Simulation summary

MoTiTe4 (space group C2/m) / rev-vdW-DF2 / formation energy: -0.4 eV atom⁻¹
PtSnZr2S8 (space group C2/m) / PBE+D3(BJ) (remark: doubtful) / me*: 0.55 m_e